{"compound": "HfTe2", "space_group": "P-3m1", "system": "+2.4% uniaxial strain along [0001]", "method": "DFT (r2SCAN)", "DOS within ~0.2 eV of EF [states/eV per atom]": 0.230, "⟨vF⟩ [10⁵ m/s]": 4.838}
{"compound": "WNb2", "space_group": "#164", "system": "+1% (0001) biaxial strain", "method": "DFT (LDA)", "DOS within ~0.2 eV of EF [states/eV per atom]": 0.919, "energy relative to the unstrained structure [meV/atom]": 2.422, "average in-plane stress (σxx + σyy)/2 (tensile > 0) [GPa]": 2.453}
{"compound": "Li2PbSn", "space_group": "#123", "system": "ε_[110] = +3%, uniaxial", "method": "DFT-PBE", "remark": "doubtful: the k-mesh, or the interpolation on it, may be too coarse", "DOS within ~0.2 eV of EF [states/eV per atom]": 0.389, "⟨vF⟩ [10⁵ m/s]": 9.992}
{"compound": "TaMoC2", "space_group": "#123", "method": "optB86b-vdW", "DOS within ~0.2 eV of EF [states/eV per atom]": 0.468, "⟨vF⟩ [10⁵ m/s]": 6.762, "modulus of rigidity (Hill average) [GPa]": 201.8, "VRH Young's modulus [GPa]": 504.7, "second-order elastic constant C11 [GPa]": 601.7, "second-order elastic constant C12 [GPa]": 293.7}
{"compound": "MnSn2", "space_group": "#140", "system": "ε_[100] = +1%, uniaxial", "method": "DFT (r2SCAN)", "DOS within ~0.2 eV of EF [states/eV per atom]": 0.585, "spin polarization near the Fermi level [%]": -17.47, "largest atomic spin magnetic moment [μ_B]": 3.119, "expt.": "unstrained MnSn2 (CuAl2 (C16) type, I4/mcm): ordered moment = 2.36 μB (for Mn, 77 K, neutron diffraction)"}
{"compound": "TaSi2CGe2", "space_group": "#156", "system": "at 3 GPa", "method": "DFT-PBEsol", "remark": "doubtful: the cells may differ in a second way, such as a distortion that only some of them made, so their differences needn't come from the stated change", "DOS within ~0.2 eV of EF [states/eV per atom]": 0.329}
{"compound": "wilkmanite (Ni3Se4)", "space_group": "#12", "method": "DFT-PBEsol", "DOS within ~0.2 eV of EF [states/eV per atom]": 0.544}
{"compound": "NaSn2As2", "space_group": "#166", "system": "+1% (0001) biaxial strain", "method": "DFT-PBEsol", "DOS within ~0.2 eV of EF [states/eV per atom]": 0.339, "energy relative to the unstrained structure [meV/atom]": 1.653, "average in-plane stress (σxx + σyy)/2 (tensile > 0) [GPa]": 0.979}